[r²SCAN] LiZrPdAl (space group F-43m): directionally averaged hole effective mass (harmonic mean) = 0.765 mₑ
[r²SCAN] monoclinic YAcRb2TeS3 (space group Pm): directionally averaged hole effective mass (harmonic mean) = 0.585 mₑ, largest normal-mode wavenumber at the simulation cell's Brillouin-zone center = 243.8 cm⁻¹, energy of mixing ΔE_mix (reference states: Rb2AcYTe4 and Rb2AcYS4, both in space group P2/m) = 17.86 meV atom⁻¹
[N12] monoclinic La3K3S3Te2Se (space group Cm): directionally averaged hole effective mass (harmonic mean) = 0.840 mₑ, energy of mixing ΔE_mix (reference states: KLaSSe and KLaSTe, both in space group R3m) = 4.246 meV atom⁻¹
[mTASK] hexagonal BeRbP (space group P-6m2) (remark: doubtful): directionally averaged hole effective mass (harmonic mean) = 0.430 mₑ